Computed values

crystal & symmetry & case & theory & remark & substitution energy E$_{sub}$ [eV] \\
\hline
ZrCu4Al8 & C2/m & Ga substituting for Al (12-fold site), 1 in 16 & PBEsol & - & 0.16 \\
HfInPd$_{2}$ & P4/mmm & indium-site lead, ε$_{biaxial}$ = +1.6%, strain plane (001) in the ordered-cell basis, doping level 1/8 & SOGGA11 & doubtful: it includes the strain energy of another functional's geometry & 0.28 \\
Lu2O3 & R-3c & S substituting for O, 1 in 18 & SevenNet-l3i5+D3(BJ) (machine-learned potential) & - & 3.47 \\
Bi$_{2}$GeMnS$_{6}$ & R3 & bismuth-site cadmium (site 1 of 2), substitution level 1/6 & r2SCAN+rVV10 & not the ground state; doubtful: it includes the strain energy of another functional's geometry & -0.21 \\
Sb4Te3 & R-3m & Se substituting for Te (3-fold site), 1 in 12 & vdW-DF-cx & doubtful: it includes the strain energy of another functional's geometry & -0.14 \\
Ba4PI5 & P-1 & Se substituting for I (site 3 of 3), 1 in 15 & r2SCAN & - & 1.19 \\
Al$_{3}$Si$_{2}$Y$_{2}$ & C2/m & yttrium-site hafnium, substitution level 1/8 & PBEsol & - & 0.63 \\
YbOBr & P4/nmm & I substituting for Br, 1 in 8 & r2SCAN+D3(BJ) & - & 0.59 \\
ilmenite-type ZnGeO3 & R-3 & Nb substituting for Ge, 1 in 8 & rSCAN & doubtful: it includes the strain energy of another functional's geometry & -1.11 \\
Hf8C4N3 & C2/m & Ti substituting for Hf (next to 4 C and 1 N), 1 in 16 & HSE06 & doubtful: it includes the strain energy of another functional's geometry & 0.17 \\
AlLu$_{2}$O$_{6}$Sc & C2/m & scandium-site titanium, substitution level 1/4 & vdW-DF2 & doubtful: it includes the strain energy of another functional's geometry & 1.89 \\
FeHf$_{3}$Pt$_{12}$ & P4/mmm & hafnium-site zirconium (site 1 of 2), substitution level 1/6 & MACE-MPA-0 (machine-learned potential) & - & 0.35 \\
AlGa$_{2}$N$_{3}$ & Pm & aluminum-site indium (site 2 of 2), substitution level 1/8 & r2SCAN+rVV10 & - & 3.41 \\
Al$_{2}$Ga$_{5}$P$_{4}$Sb$_{3}$ & Cm & antimony-site germanium (site 2 of 3), substitution level 1/9 & r2SCAN+D3(BJ)-ATM & - & 0.25 \\
La$_{4}$Pd$_{2}$Sn$_{5}$ & C2/m & lanthanum-site yttrium (15-fold site), substitution level 1/12 & vdW-DF-C09 & doubtful: it includes the strain energy of another functional's geometry & 0.22 \\
Mg2Zn2STe3 & Pm & I substituting for S, 1 in 4 & PBEsol+D3 & doubtful: it includes the strain energy of another functional's geometry & 1.77 \\